At the PBE+D3(BJ) level, a 2D slab of zinc indium sulfide (bilayer, 180° twist, S above subsurface S) (remark: doubtful) shows a work function Φ of 6.81 eV.
At the HSE06 level, a 2D slab of molybdenum diselenide (bilayer, 180° twist, Se on top of Se) shows a calculated VBM–CBM gap of 1.99 eV.
At the PBE level, SrCaH$_{4}$ (space group P4/nmm) ((2,2) superlattice) shows a bulk modulus B of 39 GPa.
According to PBEsol, Zr$_{2}$TaTiSi$_{4}$ (space group Pm) ((2,2) superlattice) has a mean density of states in a window of roughly ±0.4 eV centred on E$_{F}$ of 0.399 states/eV per atom.
At the PBE+D3(BJ) level, HfSSe (space group P3m1) shows a volume of 22.9 Å³ per atom.
At the LAK level, a 2D slab of WSSe (two monolayers in the same orientation, sulfur above selenium) (remark: doubtful) shows a VBM depth below vacuum of 4.41 eV.
At the PBE+D3 level, In$_{2}$GaAlAs$_{2}$P$_{2}$ (space group Pmm2) ((3,3) superlattice) shows a m$_{e}$* of 0.08 m0.
At the r2SCAN level, Na$_{2}$TaNbO$_{6}$ (space group Pmm2) ((1,1) superlattice) shows a m$_{e}$* of 0.48 m0.